{"formula": "Al3Zr", "sg": "I4/mmm", "case": "randomly placed Al atoms on Zr sites, D023 structure, 12.0 per 100 lattice sites, or 48% of the Zr sites", "xc": "DFT-PBEsol", "shortest distance from Zr to the nearest Zr [Å]": 3.87, "shortest distance from Zr to the nearest Al [Å]": 2.75, "shortest distance from Al to the nearest Al [Å]": 2.74}